Calculations on the etch step (*O)3Si(OH) + HCl(g) → (*O)3SiCl + H2O(g) (HCl replacing OH) on a-SiO<sub>2</sub> with 2.1 OSiMe3/nm² and 2.1 OH/nm² (surface Si with pre-reaction bonds to O of 1.60, 1.61, 1.62 and 1.65 Å, of which the 1.62 Å one breaks, lateral cell area 1.45 nm²) with transition-state theory on HSE06-D3(BJ)//r2SCAN+rVV10 with a CCSD(T) cluster correction (remark: r2SCAN+rVV10 missed its lab check on barriers; one patch of a glass that a learned potential made; one site of one small amorphous model) yield a log10 of the rate of crossing the barrier in s⁻¹ (from the gas at 1 Torr, per free site, 25 °C) of -19.5, a log10 of the rate of crossing the barrier in s⁻¹ (from the gas at 1 Torr, per free site, 250 °C) of -10.2, a log10 of the rate of crossing the barrier in s⁻¹ (from the gas at 1 Torr, per free site, 600 °C) of -5.2, a log10 of the rate constant of crossing the barrier in s⁻¹ (from the adsorbed state, 25 °C) of -12.8 and a log10 of the rate constant of crossing the barrier in s⁻¹ (from the adsorbed state, 250 °C) of -2.1.
With TASK, we obtain for oxygen vacancy near the a-HfO<sub>2</sub>/a-Al<sub>2</sub>O<sub>3</sub> interface (1.9 Å deep in a-HfO<sub>2</sub>, measured from interface 1) (remark: one site in one model; a metastable level in HSE06; the glass itself may hold the carrier; the defect moves or rebonds away from this site; a lower structure may be missing; the same calculation in HSE06 missed its lab check) a transition level above valence band of amorphous HfO2 (+2/+1) of 5.27 eV.